{"compound": "orthorhombic K3Cu3SeS2", "space_group": "Cmcm", "method": "r2SCAN+rVV10", "formation energy per atom [eV atom⁻¹]": -0.83}
{"compound": "diamond NV⁻ (back-site Si, ¹³C abundance 0.5%, ²⁹Si abundance 10%)", "method": "r2SCAN hyperfine tensors", "number of nuclear spins usable as memories per center": 0.290}
{"compound": "Si: the Si(001) surface with 1 Br, 1 Cl and 2 H added, structure 657b43", "method": "Our DFT code (PBEsol)", "net change in energy since the start [eV]": -1.58}
{"compound": "Cu2O:Na (N_Na = 10^18.5 cm⁻³, T_growth = 500 °C, anion share = 0.8)", "method": "VASP (PBEsol)", "log10 of the compensating charge density in e/cm³": 13.07}
{"compound": "monoclinic Ta3S2", "space_group": "P2/c", "method": "r2SCAN meta-GGA", "average surface energy of the equilibrium crystal shape [J m-2]": 0.36, "largest {hkl} Wulff area fraction [%]": 78, "flatness of the Wulff construction": 5.21, "elongation of the Wulff shape": 1.76, "equilibrium crystal shape (ECS) sphericity Ψ": 0.52, "E_form (5 nm NP) [eV atom⁻¹]": -0.749}
{"compound": "tetragonal HgTh(AsO4)2", "space_group": "I-4", "method": "r2SCAN+rVV10, averaged at 300 K", "average effective mass of holes [m₀]": 4.27}
{"compound": "cubic cadmium selenide (CdSe)", "space_group": "Fm-3m", "system": "(100) surface plane", "method": "DFT (PBE)", "E_vac − E_VBM [eV]": 5.12, "experiment": "CdSe (phase not stated): ionisation energy = 6.62 eV (photothreshold)"}
{"compound": "(113)-oriented orthorhombic Ni2RuZnGa2 surface", "space_group": "Amm2", "method": "RPBE", "ΔE_H (RPBE) [eV]": -0.43, "CH3 adsorption energy (RPBE) [eV]": 0.84, "ΔE(*H) − ΔE(*CH3) (GGA-RPBE) [eV]": -1.27}
{"compound": "trigonal PbSn2O6", "space_group": "P-31m", "method": "HSE06 hybrid DFT", "computed bandgap [eV]": 1.26}
{"compound": "orthorhombic Er2Ru2Pb", "space_group": "Cmmm", "method": "DFT (PBEsol)", "density ρ [g/cc]": 11.30, "density of states at the Fermi level [per eV per atom]": 0.94}
{"compound": "natrite (sodium carbonate)", "system": "(001) surface plane", "method": "r2SCAN+rVV10", "surface energy [J m-2]": 0.50}
{"compound": "monoclinic Ba2Ni2Ga3Ge", "space_group": "Cm", "method": "r2SCAN meta-GGA", "average volume per atom [Å³/atom]": 21.8}
{"compound": "four-coordinate vacancy with Ta and Mg neighbors in Y2O3 (Δμ(O) = −2 eV)", "method": "VASP (PBEsol, Makov-Payne)", "thermal ionisation energy of the first trapped electron [eV]": 1.96, "structural relaxation energy associated with the first electron [eV]": 1.05, "correlation energy U of the defect center [eV]": 0.495, "binding energy E_bind [eV]": 0.750}
{"compound": "orthorhombic TlAgTe", "space_group": "Pnma", "method": "r2SCAN+rVV10", "density ρ [g/cc]": 8.79, "formation energy ΔEcp relative to the most competing phases [meV per atom]": -15, "cohesive energy [eV atom⁻¹]": 2.92}
{"compound": "Cu with 0.35% Zr, 20 nm grains and Σ5(310) boundaries", "method": "DFT (PBE)", "self-diffusion activation energy in the solute-covered boundary [eV]": 1.36, "energy of segregation [eV]": -1.80}
{"compound": "cubic Ba2ZnTeO6", "space_group": "Fm-3m", "method": "HSE06 hybrid DFT", "computed min. direct gap [eV]": 2.71}